Calculated properties

When an As dangling bond backed by one each of Al, Ga and In, with an S atom added, near the interface of Al2O3 on As-terminated In0.5Ga0.5As(001) (in In0.5Ga0.5As, 0.8 Å from the lower As-terminated In0.5Ga0.5As(001)/Al2O3 interface (no. 2)) is calculated with HISS (remark: one site in one model; a lower structure may be missing; the passivant also bonds to other atoms; a nearby site is lower; a lower state of another sort isn't counted; the same calculation in HSE06 missed its lab check), the Fermi level position above the In0.5Ga0.5As VBM where the stable charge state changes between 0 and -1 is 0.33 eV.